Q: What does optB86b-vdW give for B2 WMo?
A: The N(E) within ~0.2 eV of EF is 0.535 states/eV per atom, the direction-averaged Drude plasma frequency is 7.480 eV and the (ρλ)_avg over directions is 7.048 10⁻¹⁶ Ω m².

Task: estimate the DFT (PBE) result for B2 CoAl (Pm-3m).
Answer: N(E) within ~0.2 eV of EF 0.441 states/eV per atom, mean Fermi velocity ⟨vF⟩ 3.130 10⁵ m/s, Hill-averaged shear modulus GH 109.4 GPa, modulus of elasticity (Hill average) 272.8 GPa, elastic tensor component C11 279.8 GPa and elastic tensor component C12 129.7 GPa
Experimentally, CoAl (Pm-3m) has a Young's modulus of 294 GPa (B2).

Q: What does DFT (r2SCAN) give for α-Hf (at 2 gigapascals)?
A: The N(E) within ~0.2 eV of EF is 0.663 states/eV per atom, the mean Fermi velocity ⟨vF⟩ is 4.264 10⁵ m/s, the direction-averaged Drude plasma frequency is 4.327 eV, the intraband plasma energy for polarisation parallel to the basal plane is 4.245 eV, the intraband plasma energy for polarisation parallel to the c axis is 4.487 eV and the (ρλ)_avg over directions is 13.94 10⁻¹⁶ Ω m².

Q: What does WC give for L12 ScAl3 (biaxially strained by +0.8% in the (111) plane)?
A: The N(E) within ~0.2 eV of EF is 0.334 states/eV per atom and the mean Fermi velocity ⟨vF⟩ is 7.041 10⁵ m/s.

Q: What does DFT (PBEsol) give for rock salt ZrC?
A: The N(E) within ~0.2 eV of EF is 0.153 states/eV per atom, the mean Fermi velocity ⟨vF⟩ is 5.635 10⁵ m/s, the Hill-averaged shear modulus GH is 172.0 GPa, the modulus of elasticity (Hill average) is 415.4 GPa, the elastic tensor component C11 is 499.8 GPa and the elastic tensor component C12 is 105.2 GPa.
Experimentally, it has a shear modulus of 168 GPa (average shear modulus), a Young's modulus of 407 GPa (cubic, 293 K, polycrystal average from single-crystal data), a C11 of 472 GPa (cubic, single crystal, 298 K) and a C12 of 100 GPa (rock salt (B1)).

Q: What does DFT (LDA) give for half-Heusler TiNiSb?
A: The N(E) within ~0.2 eV of EF is 1.173 states/eV per atom and the mean Fermi velocity ⟨vF⟩ is 2.410 10⁵ m/s.

Q: What does WC give for rock-salt LaTe (Fm-3m) (-3% biaxial strain in the (111) plane)?
A: The N(E) within ~0.2 eV of EF is 0.636 states/eV per atom and the mean Fermi velocity ⟨vF⟩ is 6.685 10⁵ m/s.

Q: What does DFT (PBEsol) give for LaAlSi (lanthanum aluminum silicide) (P-6m2, No. 187) (in the SrAlSi lattice) (remark: doubtful)?
A: The N(E) within ~0.2 eV of EF is 0.295 states/eV per atom.

Task: estimate the optB88-vdW result for AlB2-type ScB2 (biaxially strained by -0.8% in the (10-10) plane).
Answer: N(E) within ~0.2 eV of EF 0.299 states/eV per atom and mean Fermi velocity ⟨vF⟩ 5.902 10⁵ m/s

Q: What does DFT (PBEsol) give for rock-salt LaSb (Fm-3m)?
A: The N(E) within ~0.2 eV of EF is 0.150 states/eV per atom, the mean Fermi velocity ⟨vF⟩ is 5.075 10⁵ m/s, the Hill-averaged shear modulus GH is 31.05 GPa, the modulus of elasticity (Hill average) is 78.92 GPa, the elastic tensor component C11 is 144.0 GPa and the elastic tensor component C12 is 14.07 GPa.

Q: What does DFT (r2SCAN) give for Ti2AlN (titanium aluminum nitride) (P6_3/mmc, No. 194) (biaxially strained by -1.2% in the (0001) plane)?
A: The N(E) within ~0.2 eV of EF is 0.444 states/eV per atom, the E_strain is 4.288 meV/atom and the mean in-plane normal stress in the tension-positive convention is -4.463 GPa.

Task: estimate the DFT (PBEsol) result for IrAu (Pm-3m).
Answer: N(E) within ~0.2 eV of EF 1.512 states/eV per atom and mean Fermi velocity ⟨vF⟩ 3.736 10⁵ m/s